Computed values

With MACE-MPA-0 (machine-learned potential), we obtain for ErZrCo$_{2}$ (space group Amm2) an atomic volume of 17.9 Å3/atom.